With r²SCAN+SOC, we obtain for the (11-20) surface of In5NP2Sb2 (space group R3m) (8.4 Å film) an E_vac − E_VBM of 5.03 eV.

Calculations on the (010) surface of silver aluminum sulfide (space group No. 33) (15.7 Å thin film) with HSE yield an E_vac − E_VBM of 6.82 eV.

Calculations on substitutional Ge on the P site (site 4 of 8) in ordered Ga0.625Al0.375P (space group No. 8) (1/16 substitution) with r²SCAN (remark: doubtful: the moment doesn't fit the electron count, so bands are partly filled on this k-mesh) yield a total spin magnetic moment of the cell of 0.556 Bohr magnetons and a largest local spin magnetic moment μ_spin of 0.118 Bohr magnetons.

With HSE, we obtain for substitutional Pb on the In site (site 2 of 2) in potassium scandium indium bromide (KScIn2Br6) (space group No. 146) (1/6 substitution) a calculated largest Eg near the Fermi energy of 2.874 eV, a calculated electronic gap between occupied and empty levels of 0.468 eV, a total spin magnetic moment of the cell of 1 Bohr magnetons and a largest local spin magnetic moment μ_spin of 0.741 Bohr magnetons.

Calculations on I substituting for S (site 1 of 3) in Cu2ZnSiS4 (space group Pmn21) (3.12% I) with GGA-PBEsol (remark: doubtful: the moment doesn't fit the electron count, so bands are partly filled on this k-mesh) yield a total spin magnetic moment of the cell of 0.750 Bohr magnetons and a largest local spin magnetic moment μ_spin of 0.166 Bohr magnetons.

Calculations on the (11-20) surface of magnesium nickel oxide (Mg2NiO3) (space group No. 164) (8.9 Å thin film) with MS-PBEl yield a calculated Eg of 0.64 eV.

Calculations on the (100) surface of ordered CdSe0.5Te0.5 (space group No. 129) (4.2 Å thin film) with r²SCAN yield an E_vac − E_VBM of 4.95 eV.

Calculations on the (010) surface of InAl2B2As5 (space group No. 8) (7.5 Å thin film) with GGA-PBEsol yield an EA of 4.36 eV.

Calculations on substitutional As on the N site (site 3 of 7) in scandium indium nitride (Sc4In3N7) (space group No. 44) (1/14 substitution) with AM05 (remark: doubtful: it includes the strain energy of another functional's geometry) yield a substitution energy E_sub of 3.37 eV.

With HSE, we obtain for NaCuAgPS4 (space group No. 82) a conduction-band effective mass of 0.27 m_e.

Calculations on the (100) surface of layered perovskite Sr2RuO4 (space group I4/mmm) (9.6 Å film) with r²SCAN yield an average nearest-neighbor distance of 2.116 angstrom, a film thickness t from the outermost nuclear positions of 8.004 angstrom and a shortest interatomic distance d_min of 1.872 angstrom.

Calculations on substitutional As on the O site in cubic yttrium oxide (space group No. 206) (1/24 substitution) with r²SCAN+D3(BJ)-ATM yield a total spin magnetic moment of the cell of 1 Bohr magnetons and a largest local spin magnetic moment μ_spin of 0.308 Bohr magnetons.

With r²SCAN, we obtain for the (010) surface of MgHgZnTe3 (space group Cm) (6.7 Å film) a calculated minimum direct band gap of 1.980 eV.

With PBEsol+DMFT, we obtain for substitutional Ti on the Sc site (next to 3 C) in Sc8C3O (space group No. 166) (1/16 substitution) a largest paramagnetic-state d-shell local moment at long times of 0.122 Bohr magnetons and a max. instantaneous d moment of 1.543 Bohr magnetons.

With SevenNet-l3i5 (machine-learned potential), we obtain for barium aluminum titanium oxide (BaAl2Ti2O8) (space group No. 147) a formation energy per atom of -3.08 eV per atom.

Calculations on substitutional Na on the Li site in rubidium lithium cadmium fluoride (Rb2LiCdF6) (space group No. 225) (1/4 substitution) with r²SCAN+D4 yield an electronic DOS in a window of about ±0.4 eV centered on the Fermi energy of 0.520 states/eV per atom.

Calculations on substitutional Au on the Pd site in Sr-Pd-In compound SrPd4In (space group No. 216) (1/16 substitution) with TM (remark: doubtful: it includes the strain energy of another functional's geometry) yield a substitution energy E_sub of 0.01 eV.

With r²SCAN, we obtain for the (100) surface of V-Au compound VAu3 (space group No. 129) (9.3 Å thin film) an average nearest-neighbor distance of 2.629 angstrom, a film thickness t from the outermost nuclear positions of 7.916 angstrom and a shortest interatomic distance d_min of 2.196 angstrom.

Calculations on the (11-20) surface of ordered Zr0.5Ti0.5As (space group No. 186) (3.7 Å thin film) with GGA-PBEsol yield a workfunction of 4.52 eV.

Calculations on Ba4Ga3Ge (space group Pmm2) with SOGGA11 yield an electronic DOS in a window of about ±0.4 eV centered on the Fermi energy of 0.828 states/eV per atom.

With SCAN+rVV10, we obtain for substitutional W on the Pb site in lead diselenide (space group No. 140) (1/8 substitution) (remark: doubtful: it includes the strain energy of another functional's geometry) a substitution energy E_sub of 3.32 eV.

Calculations on Bi substituting for Ta in ZrTi2TaN4 (space group P2/m) (1 in 4) with optB88-vdW yield an electronic DOS in a window of about ±0.4 eV centered on the Fermi energy of 0.412 states/eV per atom.

Calculations on a neutral Al-on-Ga antisite in ordered PdGa0.25Al0.75 (space group No. 146) (32-atom host supercell) with GGA-PBEsol yield an electronic DOS in a window of about ±0.4 eV centered on the Fermi energy of 0.273 states/eV per atom.

With HSE, we obtain for the neutral Ge vacancy in SnGe2SiO8 (space group No. 10) (48-atom simulation cell, with respect to the elemental phases) (remark: doubtful: it includes the strain energy of another functional's geometry) a defect formation energy of 12.90 eV.